Calculated properties

CaGa in Cmcm, Sn at the Ga position, dopant: Sn, 8.33% by DFT (PBEsol) → mean density of states in a window of roughly ±0.4 eV centred on EF 0.516 states/eV per atom
Ta4NbC5 in C2/m, neutral interstitial H atom, supercell size: 30 atoms by AM05 → mean density of states in a window of roughly ±0.4 eV centred on EF 0.309 states/eV per atom